Calculated properties

Task: estimate the a thermal average over PBEsol's bands (fitted to HSE06's) result for Ag1 Al1 O4 Zn2 in #121 (carriers: electrons).
Answer: electrons' conductivity mass on HSE06's bands 0.313 mₑ